DFT results

With PBEsol, we obtain for molybdenum at the titanium position in Cu3Au-type TiPt3 (1 in 8) a substitution energy of 3.27 eV. Calculations on indium at the zinc position in Ti2ZnSb3 (space group P-4m2) (1 in 4) with HSE06 yield a substitution energy of 0.46 eV.